AgCuAl6 [Pmmm], Pd replacing Cu (Pd_{Cu}), site fraction 1/4 by DFT (PBE) => ΔE_sub -1.28 eV
TiRuTe [F-43m], Sb substituting for Te, 1 in 8 by DFT (PBEsol) => ΔE_sub 0.46 eV
TiVC2 [P4/mmm], Sc substituting for Ti, 1 in 8 by DFT (r2SCAN) (remark: doubtful: it includes the strain energy of another functional's geometry) => ΔE_sub 1.13 eV
HfNbO4 [P-4m2], Si replacing Hf (Si_{Hf}), site fraction 1/4 by PET-MAD-S 1.6 (machine-learned potential) => ΔE_sub 2.73 eV
ZrBeSi [P63/mmc], Ge substituting for Si, 1 in 8 by PET-OMat-S (machine-learned potential) => ΔE_sub 0.28 eV
cubic ZrN, O replacing N (O_{N}), site fraction 1/16 by DFT (r2SCAN) => ΔE_sub -1.46 eV
1T-SnS2, Ga replacing Sn (Ga_{Sn}), site fraction 1/9 by SevenNet-0+D3(BJ) (machine-learned potential) => ΔE_sub 0.17 eV
zinc-blende GaP [F-43m], Pb substituting for Ga, 1 in 16 by DFT (PBE) => ΔE_sub 2.34 eV
W2MoSi6 [C222], vanadium replacing Mo, site fraction 1/4 by SevenNet-0 (machine-learned potential) => ΔE_sub -0.01 eV
KLaTa2O6 [Cmmm], N substituting for O (site 1 of 3), 1 in 18 by DFT (PBEsol) => ΔE_sub 2.26 eV
ordered InSe0.5S0.5 [Pm], Sb replacing S (Sb_{S}) (site 2 of 2), site fraction 1/8 by PBE+D3(BJ) => ΔE_sub 2.01 eV
HgTi3 [Pm-3m], Zn replacing Hg (Zn_{Hg}), site fraction 1/8 by PET-OMat-S (machine-learned potential) => ΔE_sub -0.25 eV
ordered Sn0.25Si0.25Ge0.5 [P3m1], Bi replacing Sn (Bi_{Sn}) (site 3 of 3), site fraction 1/9 by DFT (r2SCAN) (remark: doubtful: it includes the strain energy of another functional's geometry) => ΔE_sub 1.09 eV
Li2Si [R-3m], Ge replacing Si (Ge_{Si}), site fraction 1/8 by DFT (PBEsol) => ΔE_sub -0.33 eV
ordered In0.5Ga0.5Sb [Cm], Se replacing Sb (Se_{Sb}) (next to 1 Ga and 3 In), in-plane biaxial strain of +2%, (11-20) orientation (pseudocubic {110}), 1-in-18 substitution by MACE-MPA-0 (machine-learned potential) => ΔE_sub -0.70 eV
NbMoSe2Te2 [P-6m2], Bi replacing Te (Bi_{Te}), site fraction 1/8 by PBE+D3(BJ) => ΔE_sub 0.52 eV
ordered W0.75Mo0.25Si2 [Cmmm], Ta replacing W (Ta_{W}) (site 1 of 2), site fraction 1/9 by DFT (PBEsol) (remark: doubtful) => ΔE_sub -0.08 eV
Sn2SiGe3 [P3m1], In replacing Sn (In_{Sn}) (site 2 of 2), site fraction 1/8 by PET-OMat-S (machine-learned potential) => ΔE_sub 0.29 eV
Ta5Ge3 [Fmmm], Ga substituting for Ge (9-fold site), 1 in 12 by DFT (PBEsol) (remark: doubtful: it includes the strain energy of another functional's geometry) => ΔE_sub 0.01 eV
ordered Ta0.5Nb0.5C [Pmm2], O replacing C (O_{C}) (next to 2 Nb and 4 Ta), site fraction 1/16 by DFT (PBEsol) => ΔE_sub -4.45 eV
α-quartz GeO2 [P3121], N substituting for O, 1 in 18 by SevenNet-l3i5 (machine-learned potential) => ΔE_sub 4.56 eV
Cd2SeTe [P3m1], Cl substituting for Se, 1 in 9 by MACE-MPA-0 (machine-learned potential) => ΔE_sub -0.14 eV
Ge3Si [P3m1], As substituting for Si, 1 in 9 by DFT (r2SCAN) (remark: doubtful: it includes the strain energy of another functional's geometry) => ΔE_sub 0.54 eV
Li2FeCoP2 [P-4m2], Ni replacing Li (Ni_{Li}), site fraction 1/8 by DFT (LDA) (remark: doubtful: it includes the strain energy of another functional's geometry) => ΔE_sub 0.80 eV